| compound | system | theory | remark | result |
|---|---|---|---|---|
| an O vacancy near the interface of orthorhombic HfO2(100) on amorphous SiO2 | 1.8 Å into the orthorhombic HfO2 from interface 1, total charge 0, reaction: the O vacancy + H2 → 2 H on its cations | r2SCAN | one path at one site in one model; an end point may not be fully relaxed; more than one step, with one saddle converged; the path dips below its end; not checked against measurements | reverse barrier 1.56 eV |
| clean AlAs(110) | reaction GaCl(g) → GaCl* (adsorption of a growth species), 1.36 nm² cell | rev-vdW-DF2//r2SCAN+rVV10 | not checked against measurements | adsorption energy (negative if bound) -1.55 eV |
| interstitial Sb atom in a-SiC:H with 42% H | in charge state 0, mean value across supercells | r2SCAN | the glass is a bond-switching model | net spin moment (at the transition state of migration) 1 μB; distance from Sb to its nearest atom (at the transition state of migration) 1.90 Å; strain energy of the glass (at the transition state of migration) 4.49 eV |
| *CH$_{2}$C → *CHC + *H on NiAl(100) (Al-terminated) | - | rev-vdW-DF2 | not checked against measurements | reaction energy (each species adsorbed separately) -0.05 eV |